1. YPd2Tl3 in P6/mmm: DFT-PBEsol calculated bandgap 0.00 eV